## In- and Nb-codoped o-ZrO$_{2}$ (Pca2₁), In at 3.12% and Nb at 3.12% of the cation sublattice, unstressed, a single quasi-random Zr$_{30}$InNbO$_{64}$ supercell, uniform P reversal in which polar and spacer layers trade places
DFT (r2SCAN) results
remark: not checked against measurements; another path to the same state is lower
switching barrier: 67.4 meV per formula unit

## HfO$_{2}$ in space group Pca2₁ (No. 29), +2% biaxially strained (011) film, homogeneous polarization reversal, O ions traversing the metal planes, Pbcm path
DFT-LDA results
remark: not checked against measurements
switching barrier: 162.0 meV per formula unit
spontaneous polarization (half the charge switched along c): 69.7 μC/cm²